We ran r²SCAN+rVV10 on the (010) surface of Zr3S in Cmcm and found that its surface energy per unit area is 1.62 J/m2.